AgIrNd2 in P2_1/m, No. 11, wavelength: 350, thickness: 10
functional: PBEsol, from the optical spectrum
plasma frequency of the Drude term: 3.70 eV

NbTi2C in C2/m, No. 12
functional: r²SCAN with the coupling to phonons
linear specific heat coefficient γel (r2SCAN, incl. any SOC correction): 12.40 mJ/(mol K²)

wurtzite aluminium arsenide
functional: HSE06+D3
net magnetic moment μ: 0.0 Bohr magnetons per atom

Ta2Mg3O8 in I4_1/a, No. 88
functional: HSE06 hybrid DFT
calculated minimum direct band gap: 5.96 eV

monoclinic MoMnSr2O6
functional: r²SCAN+U
thermal-conductivity-weighted median phonon mean free path Λ50 at 300 K (Boltzmann transport, r2SCAN with Hubbard U): 20.8 nm
r2SCAN+U BTE 4ph share of heat-carrying phonon scattering at T = 300 K: 11.9 %
gain in phonon thermal conductivity at 300 K with a single isotope per element (r2SCAN with a Hubbard U): 0.2 %

In2Ni3S2 in R-3m, No. 166
functional: G₀W₀@r²SCAN
excited-electron lifetime at 2 eV from one-shot GW: 5.2 fs
inelastic mean free path (IMFP) of 2 eV electrons from G₀W₀: 2.9 nm
inelastic mean free path (IMFP) of 5 eV electrons from G₀W₀: 1.17 nm
G0W0 quasiparticle lifetime of holes 2 eV below the Fermi level: 3.4 fs
hot-hole inelastic mean free path λh at 2 eV from one-shot GW: 0.3 nm

Ga2Sr2GeO7 in P2_1, No. 4
functional: r2SCAN meta-GGA
calculated minimum direct band gap: 3.83 eV

SiAs2Te4 in R-3m, (0001) surface
functional: r²SCAN+rVV10
IP: 4.5 eV